First-principles data

silicon carbide in P4_2/mnm, tetragonal, (001) plane strained biaxially by -1.6% by r²SCAN -> relative change in the (001) interplanar spacing 0.544 %
SrH2PbO2BrCl in Cm by PBEsol+D3(BJ) -> cell volume per atom 17.3 Å^3/atom
CoCuAl2 in Fm-3m, cubic, in the unit cell of IrCuAl2 by r²SCAN -> average distance from each atom to its closest neighbor 2.586 angstrom, mean bond length between the Co site and its 8 nearest neighbours 2.586 angstrom
Be4IrAl in F-43m, cubic by LDA -> cell volume per atom 9.2 Å^3/atom